{"formula": "Al59Mo10Ti11", "sg": "#10", "xc": "r²SCAN", "volume [Å³/atom]": 15.2}